DFT results

With optB88-vdW//r2SCAN+rVV10, we obtain for Hf(NO3)4 adsorbed on a full inhibitor layer of acetylacetone (enol) (bound by Hacac → C5H7O2* + ½ H2; 2.5 per nm²) on clean (0001) surface of ruthenium (in-plane cell area 1.57 nm²) (remark: not checked against measurements; it binds more strongly between the inhibitors; the adsorbed precursor is ionized, so this holds only at about one per cell) a molecular adsorption energy (negative if bound) of -1.19 eV.

With r2SCAN+rVV10, we obtain for MoCl5 adsorbed on a full inhibitor layer of pyrrole (bound by pyrrole + OH* → C4H4N* + H2O; 2.7 per nm²), less one molecule per cell, on amorphous Al2O3 with 7.2 OH per nm² (1.11 nm² cell) (remark: not checked against measurements; one patch of a glass that a learned potential made; the slab has a lower form) a molecular adsorption energy (negative if bound) of -1.79 eV.

Calculations on MoO2Cl2 adsorbed on a full inhibitor layer of CF3COOH (bound by CF3COOH + OH* → C2O2F3* + H2O; 3.4 per nm²) on amorphous SiO2 with 4.1 OH per nm² (1.45 nm² cell) with r2SCAN+rVV10 (remark: not checked against measurements; one patch of a glass that a learned potential made; the slab has a lower form) yield a molecular adsorption energy (negative if bound) of -0.53 eV.

Calculations on bis(ethylcyclopentadienyl)ruthenium adsorbed on a full inhibitor layer of benzotriazole (bound by benzotriazole + NH2* → C6H4N3* + NH3; 3.4 per nm²), less one molecule per cell, on amorphous Si3N4 with 4.3 NH2 and 4.3 NH per nm² (1.16 nm² cell) with rev-vdW-DF2//r2SCAN+rVV10 (remark: not checked against measurements; one patch of a glass that a learned potential made; the slab has a lower form) yield a molecular adsorption energy (negative if bound) of -0.94 eV.